Simulation summary

HSE06 hybrid DFT gives SnHfSi<sub>2</sub>O<sub>8</sub> [No. 2] (remark: doubtful: it includes the strain energy of another functional's geometry) an energy of mixing from SnSi3O8 and SnHf3O8 in the C2/m structure of 53.31 meV/atom.
RPBE gives ordered Sn<sub>0.5</sub>Si<sub>0.5</sub>HfO<sub>4</sub> [No. 2] (remark: doubtful: it includes the strain energy of another functional's geometry) an energy of mixing from SnSi3O8 and SnHf3O8 in the C2/m structure of 62.38 meV/atom.